Simulation summary

Within rev-vdW-DF2, an intermetallic PtCu<sub>2</sub>(1 0 0) slab in I4/mmm (6.9 Å slab) is found to have a work function of 4.91 eV.